Calculated properties

- Cl_S-doped wurtzite CdS (P63mc, 2.78% of S sites, 5.5×10²⁰ cm⁻³), without spin-orbit coupling, r2SCAN+rVV10 cell size and shape kept as before doping, periodically spaced neutral dopants: LAK on r²SCAN geometries (remark: not checked against measurements) band velocity relative to the undoped band's (corrected for the array's band folding, at the Fermi surface) 0.99, spectral weight kept by the unfolded band (at the Fermi surface) 97 %, share of the band on Cl (at the Fermi surface) 1.6 %, share of the band on the replaced atom before doping (at the Fermi surface) 1.4 %
- Si0.5Ge0.5(100)(2×1) surface with one hydrogen atom bonded to each end of every dimer, N atom (in C9H17N2Zr; bonded to 2 C and Zr; one of 2 alike) of the adsorbed product of the step Si-H* + ZrCp(NMe2)3 → Si-Zr(C5H5)(NMe2)2* + HNMe2, 0.82 nm⁻² coverage: r²SCAN on r²SCAN+rVV10 geometries (remark: one random arrangement of the alloy; the product may have lower forms) Bader charge of N (ground state) -1.29 e, Bader charge of N (with the core hole, counting its charge) -1.21 e, adsorbate's gain of Bader electrons with the core hole (which overstates the charge transfer) 0.21, range of the initial-state N 1s shifts over the like atoms (highest less lowest) 0.27 eV
- Ga-Zn-O in the amorphous phase (Ga:Zn at. ratio 1:2), Zn atom (neighbours O at 1.90, 1.96 and 2.00 Å; H at 1.67 Å; nearest metal Zn at 3.01 Å; 1.67 Å from the defect) at interstitial H (charge -1; as H on metal; nearest metals Zn at 1.7 Å, Zn at 1.8 Å, Zn at 2.7 Å, Zn at 3.0 Å and Zn at 3.3 Å): HSE06 ΔSCF on r²SCAN geometries (remark: not checked against measurements; a learned potential made the glass; usually not the lowest form at this charge; includes a lasting rearrangement of the glass; without the cell's charged background, about 0.2 eV higher per unit of positive charge) core-level Zn 2p binding-energy shift (relative to its element's mean in the defect-free film) -0.44 eV
- In-Zn-O in the amorphous phase (In:Zn at. ratio 5:1), O atom (bonded to 3 In and 1 Zn; 2.76 Å from the defect) at interstitial H (charge +1; as a hydroxyl; nearest metals Zn at 2.4 Å, In at 2.6 Å, In at 2.7 Å, In at 2.8 Å and Zn at 2.8 Å): DFT (r2SCAN) (remark: not checked against measurements; a learned potential made the glass; without the cell's charged background, about 0.2 eV higher per unit of positive charge; with the core hole its sign may differ) initial-state O 1s binding-energy shift (relative to its element's mean in the defect-free film) -0.36 eV, initial-state O 1s binding-energy shift (relative to the same atom without the defect) 0.11 eV
- O vacancy near the o-HfO2(100)/a-Al2O3 interface, z = 0.1 Å into a-Al2O3 (z = 0 at interface 2), bonding neighbors: 2 Al, 2 Hf: TASK (remark: one site in one model; the same calculation in HSE06 missed its lab check) transition level above valence band of orthorhombic HfO2 (0/-1) 4.96 eV, transition level above valence band of orthorhombic HfO2 (-1/-2) 5.37 eV
- bare Mo(110), band of the in-plane vibration of H bonded to three Mo (the lower in wavenumber of 2 such; one mode per cell) at the reacting site after the step N2H4 → NHNH2* + H* (N2H4 dissociates at a bond to H), 1.1 nm² cell: DFT (PBEsol) (remark: such values missed their lab check in r2SCAN+rVV10; the product may have lower forms) harmonic wavenumber 800 cm-1
- InAs:Hg (F-43m, N_Hg = 2.8×10²⁰ cm⁻³, 1.56% of In sites), without spin-orbit coupling, r2SCAN+rVV10 cell size and shape kept as before doping, periodically spaced neutral dopants: TASK on r²SCAN geometries (remark: not checked against measurements) shift on doping of the lowest level into which the valence band edge splits -0.366 eV, spectral weight of the lowest level into which the valence band edge splits 7 %, shift on doping of the second-lowest level into which the valence band edge splits 0.074 eV, spectral weight of the second-lowest level into which the valence band edge splits 92 %
- hydroxyl-covered anatase TiO2(001) with a terminal OH density of 4.7 × 10¹⁴ cm⁻², O atom (in C2H4O; bonded to C, and to Ti of the surface) of reacted MeCHO (turned into C2H5O2 (with OH from the slab, on Ti)), 0.78 nm⁻² coverage: HSE06 ΔSCF on r²SCAN+rVV10 geometries (remark: not checked against measurements; the real surface's full reconstruction is left out; other products may be lower) core-level O 1s binding-energy shift (relative to O bonded to C in gaseous MeCHO) -1.93 eV